DFT results

PBEsol run on LaYAl2 [Fm-3m], zinc dopant on an aluminum site, 1 in every 16 substituted finished: substitution energy = 0.18 eV
r2SCAN run on Rh5Sn3 [Cmmm], indium dopant on a tin site (8-fold site), 1 in every 12 substituted finished: substitution energy = 0.23 eV
LDA run on Cd3Zn3Se5Te [Cm], In substituting for Cd (site 2 of 3), 1 in 9 (remark: doubtful: it includes the strain energy of another functional's geometry) finished: substitution energy = 0.87 eV
HSE06 run on ScTaFe4 [F-43m], Hf substituting for Ta, 1 in 4 finished: substitution energy = -0.51 eV
PBEsol run on Li2SiO3 [Cmc21], aluminum dopant on a silicon site, 1 in every 6 substituted finished: substitution energy = 2.84 eV
r2SCAN run on Ga7P3As3Sb [R3m], indium dopant on a gallium site (site 5 of 7), 1 in every 21 substituted finished: substitution energy = 0.17 eV
HSE06 run on Li3VOF5 [P1], scandium dopant on a vanadium site, 1 in every 4 substituted (remark: doubtful: the cell isn't fully relaxed) finished: substitution energy = -0.19 eV
PBEsol run on CaFeSbO5 [C2/c], cadmium dopant on an iron site, 1 in every 4 substituted finished: substitution energy = 1.68 eV